Calculated properties

When EuAg16Hg7Ge8Te16Se16 [P2] is calculated with HSE06, the calculated electronic band gap is 0.6 eV.
When ZrSn3O8 [Cmmm] is calculated with r²SCAN, the calculated electronic band gap is 2.7 eV.